Task: estimate the r2SCAN result for Sr2CuReO6 (space group P21/c, monoclinic).
Answer: cell volume per atom 12.7 Å^3/atom

Task: estimate the HSE06+D3 result for LiAuCl2 (space group R-3m, rhombohedral).
Answer: calculated Eg^dir 4.57 eV, volumetric mass density 5.62 g/cm³ and energy relative to competing phases 29 meV per atom

Task: estimate the the RPA on formation and cohesion (on PBE's orbitals) result for NbTc (space group Pm-3m, cubic).
Answer: formation energy in the random phase approximation -0.39 eV atom⁻¹ and RPA cohesive energy 7.22 eV atom⁻¹

Task: estimate the PBEsol result for Li2Co3 (space group P4/nmm).
Answer: volumetric mass density 5.12 g/cm³ and electronic DOS g(EF) 0.87 per eV per atom

Q: What does r2SCAN give for KCuMn3Se4 (space group Cmme, orthorhombic)?
A: The net spin moment is 0.00 μB per atom.

Task: estimate the r2SCAN result for Th2IrS (space group R-3m, rhombohedral).
Answer: ΔEf -1.54 eV atom⁻¹

Task: estimate the HSE06 result for CmBO3 (space group P21/m, monoclinic).
Answer: calculated band gap 5.57 eV

Task: estimate the r²SCAN+rVV10 result for CsAuCl3 (space group I-42m, tetragonal) (spin polarisation off).
Answer: ΔEf -1.24 eV atom⁻¹

Task: estimate the r2SCAN result for CaEu3Ni4 (space group P3m1, trigonal).
Answer: cell volume per atom 25.2 Å^3/atom

Q: What does HSE06 give for Li2MgTiO4 (space group P2/c, monoclinic)?
A: The calculated band gap is 4.99 eV.

Task: estimate the r2SCAN result for Fe2Ni5Si (space group P4/mmm, tetragonal).
Answer: maximum local magnetic moment 3.05 μ_B, saturation magnetic polarisation Js 1.07 T, magnitude of the spin polarization at the Fermi level 50 % and lowest energy among non-FM spin configurations, referenced to FM 8 meV per magnetic atom

Task: estimate the HSEsol result for Cs2PtH2 (space group P63/mmc, hexagonal).
Answer: calculated band gap 2.96 eV

Q: What does r2SCAN give for OsV2O6 (space group P-421m, tetragonal)?
A: The cell volume per atom is 10.1 Å^3/atom.

Q: What does r²SCAN+rVV10 give for β-Cu2HgI4 (space group I-42m, tetragonal)?
A: The volumetric mass density is 6.18 g/cm³, the energy relative to competing phases is 5 meV per atom and the crystal binding energy relative to isolated atoms is 2.36 eV atom⁻¹.
Measurements on it find a density of 6.009 g/cm³.

Q: What does r2SCAN give for double perovskite Sr2NiWO6 (space group I4/m, tetragonal)?
A: The volumetric mass density is 6.99 g/cm³.
Experiment gives Sr2NiWO6 (tetragonal double perovskite, I4/m) a density of 6.97 g/cm³ (powder, nanostructure, 292 K, X-ray density, nanocrystalline, 49 nm crystallites, XRD Rietveld refinement).

Task: estimate the HSE06 result for RbSiF5 (space group I-4).
Answer: net spin moment 0.00 μB per atom

Q: What does r2SCAN give for CsSH (space group Pmc21)?
A: The volumetric mass density is 3.49 g/cm³, the energy relative to competing phases is -182 meV per atom and the crystal binding energy relative to isolated atoms is 2.93 eV atom⁻¹.

Task: estimate the PBEsol result for Rb2Na3(N3)5 (space group P-1).
Answer: cell volume per atom 17.2 Å^3/atom

Q: What does anisotropic Eliashberg theory in PBEsol give for YThFe4Ge4 (space group P4/mmm, tetragonal)?
A: The superconducting critical temperature Tc (anisotropic Migdal–Eliashberg) is 0.0 K.

Task: estimate the r²SCAN+U result for Li4CrF6 (space group Cmmm, orthorhombic).
Answer: ΔEf -3.01 eV atom⁻¹

Q: What does PBE give for CaZrO2 (space group P63/mmc, hexagonal)?
A: The calculated Eg^dir is 0.54 eV.

Q: What does PBE0 give for Tl3ZrF7 (space group Fmm2, orthorhombic)?
A: The calculated band gap is 5.65 eV.

Q: What does r2SCAN give for HgUO4 (space group Cmmm)?
A: The net spin moment is 0.00 μB per atom.

Q: What does G₀W₀@r²SCAN give for Ba5SrO2(CO4)2 (space group P21)?
A: The lowest direct Eg^QP (G0W0 from r2SCAN) is 6.12 eV and the Eg,dir − Eg (G0W0 on r2SCAN) is 0.15 eV.